Simulation summary

We ran r²SCAN on a (13-3)-oriented surface of HgMg2Te3 (Cc) and found that its surface energy per unit area is 0.3 J m⁻².

When a (170)-oriented surface of Cr2B3 (Cmcm) is calculated with r²SCAN, the surface energy per unit area is 2.4 J m⁻².

When a (20-21)-oriented surface of SbCl5 (P6_3/mmc) is calculated with r²SCAN+rVV10, the surface energy per unit area is 0.1 J m⁻².

We ran r²SCAN on a (110)-oriented surface of CaGeN (P4/nmm) and found that its surface energy per unit area is 0.5 J m⁻².